{"compound": "Cu", "space_group": "Fm-3m", "system": "Co-O pair (Co on Cu's site and interstitial O), 108-site supercell", "method": "RPBE on rescaled r2SCAN geometries", "remark": "not checked against measurements", "maximum binding energy among the configurations examined (attraction positive) [eV]": 0.235}
{"compound": "one Se atom on free-standing graphene with a four-atom hole (one C and its three neighbours)", "method": "r2SCAN+rVV10", "remark": "barely checked against measurements; a lower site may be missing", "atomic binding energy at the strongest binding site (free-atom reference, exothermic positive) [eV]": 3.74}